Calculated properties

A15 V3Sn, Mo on the vanadium site (Mo_V), site fraction 1/24
functional: MS-PBEl
remark: doubtful: it includes the strain energy of another functional's geometry
substitution energy: -0.06 eV

Cs4Cu2SbBi in Amm2, #38, Mg on the Cu site (Mg_Cu), site fraction 1/8
functional: r2SCAN
remark: doubtful
substitution energy: 0.29 eV

Pd8AuSn6 in R-3, #148, Zn on the Pd site (Zn_Pd) (12-fold site), site fraction 1/16
functional: r2SCAN
substitution energy: -0.19 eV

W3S4Te2 in Cm, #8, Mo on the W site (Mo_W) (next to 5 S and 1 Te), site fraction 1/9
functional: PET-MAD-S 1.6+D3(BJ) (machine-learned potential)
substitution energy: -0.20 eV

Sr2Bi2O5 in P21/m, #11, Ge on the Bi site (Ge_Bi) (site 2 of 2), site fraction 1/8
functional: HSE06
substitution energy: -0.62 eV

Zr2Ta2WC5 in C2/m, #12, Si on the C site (Si_C) (next to 3 Ta and 3 Zr), site fraction 1/15
functional: r²SCAN+D3(BJ)
substitution energy: 3.49 eV

LaPdAs in P63/mmc, #194, Sb on the As site (Sb_As), site fraction 1/8
functional: HSE06
remark: doubtful: it includes the strain energy of another functional's geometry
substitution energy: 0.53 eV

Ba3Cu4Sb4 in P-1, #2, Au on the Cu site (Au_Cu) (3-fold site), site fraction 1/12
functional: HSE06
remark: doubtful
substitution energy: -0.42 eV

GaAlSb2 in I-42d, #122, Hg on the Al site (Hg_Al), site fraction 1/10
functional: optB86b-vdW
remark: doubtful: it includes the strain energy of another functional's geometry
substitution energy: 1.02 eV

vanadium aluminium carbide MAX phase, Ag on the Al site (Ag_Al), site fraction 1/8
functional: r²SCAN+SOC
substitution energy: 1.48 eV

Hg3SeTe2 in Imm2, Au substituting for Hg (next to 2 Se and 2 Te), 1 in 15
functional: SevenNet-l3i5 (machine-learned potential)
substitution energy: 0.36 eV

Hf5Ru3 in P4/mmm, Pd substituting for Ru (site 1 of 2), 1 in 12
functional: r2SCAN
substitution energy: 0.15 eV